{"compound": "thermal ALD of Pt on Pt(111) from MeCpPtMe3, then N2H4", "system": "doses: 10 Pa for 2 s then 100 Pa for 10 s, with 5 s purges", "method": "a mean-field microkinetic model on r2SCAN+rVV10//rev-vdW-DF2 (worse than guessing on published processes)", "remark": "this model missed its lab check; the model has no sink for the precursor's carbon, so any that stays limits growth; self-limited growth", "net Pt growth per cycle (300 °C) [atoms/nm²]": 0.20, "net Pt growth per cycle (400 °C) [atoms/nm²]": 2.4}